Computed values

fluorinated bixbyite Y2O3(111) surface (3.1 bridging F/nm²), surface O atom (bonded to 4 Y; 1.8 Å below the surface's top heavy atom; one of 12 alike) / r2SCAN+rVV10 / shortest O–Y bond length 2.23 Å / maximum O–Y bond length 2.35 Å